{"formula": "Sr3Al2Si3", "sg": "Cmcm", "xc": "r2SCAN meta-GGA", "ħω_p [eV]": 2.58, "Fermi velocity vF (rms) [×10⁵ m/s]": 3.94, "ρ0λ product [×10⁻¹⁶ Ω m²]": 30.7, "minimum unscreened plasma frequency [eV]": 1.90, "largest principal value of ωp [eV]": 3.26, "ρλ along the most favorable axis [×10⁻¹⁶ Ω m²]": 20.4}
{"formula": "Nb2Co2Ir", "sg": "P4/mbm", "xc": "r2SCAN meta-GGA", "ħω_p [eV]": 2.85, "Fermi velocity vF (rms) [×10⁵ m/s]": 3.17, "ρ0λ product [×10⁻¹⁶ Ω m²]": 21.3, "minimum unscreened plasma frequency [eV]": 2.49, "largest principal value of ωp [eV]": 3.45, "ρλ along the most favorable axis [×10⁻¹⁶ Ω m²]": 15.5}
{"formula": "Sr13Si14O", "sg": "C2/m", "xc": "r2SCAN meta-GGA", "ħω_p [eV]": 1.57, "Fermi velocity vF (rms) [×10⁵ m/s]": 2.66, "ρ0λ product [×10⁻¹⁶ Ω m²]": 57.3, "minimum unscreened plasma frequency [eV]": 1.11, "largest principal value of ωp [eV]": 1.97, "ρλ along the most favorable axis [×10⁻¹⁶ Ω m²]": 37.2}
{"formula": "La5CTe4", "sg": "I4", "xc": "r2SCAN+rVV10", "ħω_p [eV]": 3.10, "Fermi velocity vF (rms) [×10⁵ m/s]": 4.25, "ρ0λ product [×10⁻¹⁶ Ω m²]": 22.8, "minimum unscreened plasma frequency [eV]": 2.88, "largest principal value of ωp [eV]": 3.49, "ρλ along the most favorable axis [×10⁻¹⁶ Ω m²]": 19.4}
{"formula": "SrAgZn", "sg": "C2/m", "xc": "r2SCAN meta-GGA", "ħω_p [eV]": 4.33, "Fermi velocity vF (rms) [×10⁵ m/s]": 5.57, "ρ0λ product [×10⁻¹⁶ Ω m²]": 16.0, "minimum unscreened plasma frequency [eV]": 3.15, "largest principal value of ωp [eV]": 5.40, "ρλ along the most favorable axis [×10⁻¹⁶ Ω m²]": 11.2}
{"formula": "ZrF", "sg": "R-3m", "xc": "r2SCAN+rVV10", "ħω_p [eV]": 1.55, "Fermi velocity vF (rms) [×10⁵ m/s]": 2.62, "ρ0λ product [×10⁻¹⁶ Ω m²]": 59.1, "minimum unscreened plasma frequency [eV]": 0.76, "largest principal value of ωp [eV]": 1.83, "ρλ along the most favorable axis [×10⁻¹⁶ Ω m²]": 46.0}
{"formula": "Mg4Ag3Ga4", "sg": "C2/m", "xc": "r2SCAN meta-GGA", "ħω_p [eV]": 6.28, "Fermi velocity vF (rms) [×10⁵ m/s]": 9.78, "ρ0λ product [×10⁻¹⁶ Ω m²]": 13.2, "minimum unscreened plasma frequency [eV]": 4.06, "largest principal value of ωp [eV]": 7.65, "ρλ along the most favorable axis [×10⁻¹⁶ Ω m²]": 9.42}
{"formula": "Cs3Tl2I2Br5", "sg": "I4/mmm", "xc": "r2SCAN+rVV10", "ħω_p [eV]": 2.04, "Fermi velocity vF (rms) [×10⁵ m/s]": 5.48, "ρ0λ product [×10⁻¹⁶ Ω m²]": 68.4, "minimum unscreened plasma frequency [eV]": 0.07, "largest principal value of ωp [eV]": 2.50, "ρλ along the most favorable axis [×10⁻¹⁶ Ω m²]": 45.6}